DFT results

At the r2SCAN+rVV10 level, orthorhombic BaAu2SiTe4 (I222, #23) shows an average volume per atom of 32.4 Å³/atom.
According to r2SCAN, with HSE06's ε∞, monoclinic NiTaVO6 (C2/m, #12) has a highest Γ-point phonon frequency including LO–TO splitting of 903 cm^-1 and a zero-frequency birefringence of 1.82.
At the r2SCAN level, orthorhombic La2O2(CO3) (Cmcm, #63) shows an E_form of -3.03 eV/atom.
According to r2SCAN, NbW3C3N (Pmm2) has a K0 of 384 GPa.